According to PET-OMat-S (machine-learned potential), TaPt3 [Pmmn] (-1% biaxial strain in the (001) plane) has a strain energy of 4.152 meV per atom and a direction-averaged in-plane stress σ_ip (positive for tension) of -4.292 GPa.